Al substituting for Ni at the coincidence interface of Si-terminated NiSi2(111) with N-terminated TiN(111) (substituting on the most open Ni site, one solute atom per 0.88 nm², matched at 7:12 surface cells, rotated by 10.9°, TiN strained by -2.8% and -2.8%) was studied in r²SCAN (remark: not checked against measurements; an idealized interface, with no sites tried inside the TiN), where its segregation energy from substitutional solution in the NiSi₂ bulk (negative when the solute is bound) equals -1.82 eV.